We ran HSE06 on S on O's site next to Sc on Hf's site in monoclinic HfO2 in P21/c (remark: a level of S_O–Sc_Hf may be missing) and found that its binding energy of the complex (Fermi energy at mid-gap, energy cost of separating the pair) is 0.33 eV, its binding energy of the complex (Fermi energy at the conduction band edge, energy cost of separating the pair) is 0.21 eV and its binding energy of the complex (neutral defects, energy cost of separating the pair) is 1.59 eV. When C_O–C_O in monoclinic Ga2O3 is calculated with HSE06 (remark: the host may rearrange around C_O(+2)), the binding energy of the complex (C_O^{0} + C_O^{2+} → (C_O-C_O)^{2+}, energy cost of separating the pair) is 3.41 eV. We ran PBE0 on Ga on Si's site next to Hf on Si's site in alpha-quartz SiO2 in P3221 (remark: Ga_Si–Hf_Si(+1) has rearranged away from the named sites; the host may rearrange around Ga_Si–Hf_Si(+1)) and found that its binding energy of the complex (Ga_Si^{1+} + Hf_Si^{0} → (Ga_Si-Hf_Si)^{1+}, energy cost of separating the pair) is 0.41 eV. When Ca_Zr–La_Zr in m-ZrO2 is calculated with PBE0, the binding energy of the complex (Ca_Zr^{2-} + La_Zr^{1-} → (Ca_Zr-La_Zr)^{3-}, energy cost of separating the pair) is -0.23 eV. We ran PBE0 on C on O's site next to Si on Al's site in alpha-Al2O3 in R-3c (remark: C_O–Si_Al(+5) has rearranged away from the named sites; C_O–Si_Al(+5) may not be converged; the host may rearrange around C_O–Si_Al(+5); C_O(+4) may not be converged) and found that its binding energy of the complex (C_O^{4+} + Si_Al^{1+} → (C_O-Si_Al)^{5+}, energy cost of separating the pair) is -0.88 eV. When O_i–O_i in 4H-SiC in #186 is calculated with HSE06, the binding energy of the complex (Fermi energy at mid-gap, energy cost of separating the pair) is 1.14 eV, the binding energy of the complex (Fermi energy at the conduction band edge, energy cost of separating the pair) is 0.09 eV and the binding energy of the complex (neutral defects, energy cost of separating the pair) is 1.14 eV. We ran PBE0 on Sc on Hf's site next to Sr on Hf's site in HfZrO4 in Pc (an ordered alloy) (remark: the host may rearrange around Sc_Hf–Sr_Hf(+2); the host may rearrange around Sr_Hf(+2)) and found that its binding energy of the complex (Sc_Hf^{0} + Sr_Hf^{2+} → (Sc_Hf-Sr_Hf)^{2+}, energy cost of separating the pair) is 0.49 eV.